First-principles data

With r2SCAN+U+rVV10, we obtain for Cu1 Gd1 O2 [R-3m] a period of the spin spiral of 11 Å, an angle from collinear of the spiral's nearest spins that turn of 61 ° and a twist of the spin spiral of 332 ° per nm.

With r2SCAN+U, we obtain for Mo1 O5 Ta1 [C2/c] (remark: with a gain too small to trust) a period of the spin spiral of 22 Å, an angle from collinear of the spiral's nearest spins that turn of 58 ° and a twist of the spin spiral of 167 ° per nm.